Simulation summary

## polar Pca2_1 Hf0.5Zr0.5O2(111) slab between the (0001) faces of two ruthenium electrodes shorted together, 6 cation planes thick, ordered alloy, hcp Ru strained to fit the film, abrupt single-domain model, polarization counted from cubic fluorite, with 1 O added for each outermost cation at its top interface, polarized away from the top interface
TASK on r2SCAN+rVV10 geometries results
remark: not checked against measurements
out-of-plane electric field in the film (negative when opposite to the polarization): -4.9 MV/cm